{"compound": "wurtzite Al0.75Sc0.25N with Ca on 8.33% of the cation sites and Zr on 8.33% of the cation sites", "system": "stress-free, one quasi-random Al28Sc12Zr4Ca4N48 cell", "method": "r²SCAN+rVV10", "density [g cm⁻³]": 3.561, "effective polar phonon frequency (⊥ c) [cm-1]": 577, "ω_eff,∥ of the polar phonons (∥ c) [cm-1]": 449}
{"compound": "pristine C54 TiSi2(001)", "system": "surface Ti atom (bonded to 8 Si, and to O of the adsorbate; level with the adsorbate-free surface's top heavy atom) beside intact adsorbed H2O, adsorbed at a surface density of 0.64 × 10¹⁴ per cm²", "method": "RPBE ΔSCF on r²SCAN+rVV10 geometries", "remark": "its lab check passed, but had no case like this; the thin slab distorts; the surface is metastable, as it has a lower form; its calibration, in a metal, may not carry over", "binding energy E_b of the titanium 2p3/2 level with respect to the Fermi energy after calibration to one experimental line [eV]": 453.99}
{"compound": "gas-phase dissociative ionization e⁻ + BMe(NMe2)2 → B(NMe2)2⁺ + CH3 + 2 e⁻", "method": "B2GP-PLYP-D3(BJ)//ωB97X-D3(BJ)", "remark": "not checked against measurements", "thermodynamic threshold energy at 0 K [eV]": 9.02}
{"compound": "a-InGaZnO4 surface, OH coverage 6.9 nm⁻²", "system": "etch step *Ga + *OH + HF(g) + HF(g) → *Ga-F + HF(g) + H2O(g) (HF turning OH into H2O, with a second HF as the proton's relay, with its F going to Ga), 1.16 nm² surface cell", "method": "r²SCAN+rVV10", "remark": "not checked against measurements; a barrierless path may exist; a higher saddle may lie on the way; one patch of a glass that a learned potential made; the product is barely a minimum; the saddle covers only a later part of the step; the saddle covers only part of the step; the surface is metastable, as it has a lower form", "barrier for the reverse step, starting from the adsorbed products [eV]": 0.01}